Calculated properties

According to r2SCAN, a Ga atom (bonded to 5 O; 3.52 Å from the defect) at an O vacancy holding two H (charge +2; as one H on metal and a hydroxyl; the missing O was bonded to 1 In and 2 Ga; nearest metals Ga at 1.7 Å, In at 2.2 Å, Ga at 2.5 Å, Zn at 3.0 Å and Ga at 3.5 Å) in InGaZnO4 (amorphous, low density, 5.53 g/cm³) (remark: such values missed their lab check; a learned potential made the glass) has a ⁷¹Ga quadrupolar coupling constant C_Q of -25.0 MHz and a η (EFG) of 0.46.